Simulation summary

At the DFT (r2SCAN) level, HfTi2ZnN [P4/mmm] shows a bulk over shear modulus of 2.44.
At the r2SCAN+U level, Eu2(CN2)Br2 [#12] shows a spin wave stiffness of 2.8 meV Å² and an exchange stiffness of 0.10 pJ/m.
According to r2SCAN+SOC, the Fe-Co-Ga-Al compound FeCoGaAl [#119] has an orbital moments (spins along c, Fe) of 0.039 μB, an orbital moments (spins along c, Co) of 0.031 μB, an orbital moments (spins along a, Fe) of 0.047 μB and an orbital moments (spins along a, Co) of 0.037 μB.
According to r2SCAN+rVV10 shifted to the HSE06 gap, Cs2Hg2GeBr4 [#139] has a direct absorption at 589 nm of 18 per μm.
According to r2SCAN with HSE06 band edges, a Nb-on-Ti substitution (NbTi) in SrMg3TiN4 (strontium magnesium titanium nitride) [#88] (in the growth that favours it most) has a formation energy with Fermi level at valence band top (charge +1) of -2.45 eV, a formation energy with Fermi level at valence band top (charge 0) of 0.57 eV and a formation energy with Fermi level at valence band top (charge -1) of 4.10 eV.
According to r2SCAN with HSE06 band edges, a Ba-on-K substitution (BaK) in K4Na2Si6O15 [#15] (site 8f at 0.06 0.13 0.17, in the growth that favours it most) (remark: further charges may be stable) has a formation energy with Fermi level in mid gap of -0.78 eV.
At the r2SCAN+SOC level, the Rh-Cr-Al compound Rh2CrAl [#225] shows a magnetic anisotropy constant of 0.0024 MJ/m³ and a magnetic anisotropy energy of 0.0008 meV per magnetic atom.
According to r2SCAN+rVV10, Ba4PdAs [P2/m] has a magnetic moment of 0.00 μB per atom.
At the r2SCAN+SOC level, the Ti-Ni-Zn compound TiNi9Zn2 [#123] shows a magnetic anisotropy constant of 0.065 MJ/m³, a magnetic anisotropy energy of 0.0068 meV per magnetic atom, a magnetic anisotropy field of 0.64 T, a magnetic hardness parameter of 1.12 and a bound on the energy product of 13 kJ/m³.
According to DFT (r2SCAN), Hf2Pd2Au2InAl [#115] has a field gradient Vzz (Au) of 4.30 ×10²¹ V/m² and a field gradient's asymmetry (Au) of 0.50.
According to DFT (r2SCAN), the Mössbauer hyperfine parameters of 197Au in Ba-Mg-Au compound Ba5MgAu2 [#140] has a quadrupole splitting (Au) of 0.71 mm/s, a field gradient Vzz (Au) of 6.63 ×10²¹ V/m² and a field gradient's asymmetry (Au) of 0.17.
At the r2SCAN with HSE06 band edges level, a Hf-on-Ga substitution (HfGa) in ZnInGaO4 (zinc indium gallium oxide) [#160] (remark: further charges may be stable) shows a transition level above valence band (+1/0) of 2.98 eV.
At the r2SCAN+SOC level, p-type carriers in Ba3(BO3)As [#194] shows a highest power factor over relaxation time (900 K) of 47 ×10¹⁰ W/(m K² s).
According to hybrid DFT (HSE06), AgNb4P2S20 [C2/c] has a sizes of the largest moments within atomic spheres (Nb) of 0.26 μB.
According to DFT (r2SCAN), Ca2Te2O7 [#8] has a switching barrier upper bound of 171 meV/atom, a polar well depth upper bound of 138 meV/atom and a non-polar reference's energy above the crystal of 138 meV/atom.
According to DD-RSH-CAM, a Se vacancy defect (VSe) in BiIrSe (bismuth iridium selenide) [#198] has a transition level above valence band (+2/+1) of 0.13 eV, a transition level below conduction band (+2/+1) of 0.87 eV, a transition level above valence band (+1/0) of 0.16 eV and a transition level below conduction band (+1/0) of 0.84 eV.